{"formula": "AlB3N3P", "sg": "P3m1", "xc": "PBE+D3(BJ)", "remark": "without LO-TO splitting", "highest optical phonon frequency at Γ [cm^-1]": 1090}
{"formula": "CuNi3", "sg": "Pm-3m", "case": "at 6 GPa", "xc": "EAM (force field)", "remark": "without LO-TO splitting", "highest optical phonon frequency at Γ [cm^-1]": 329}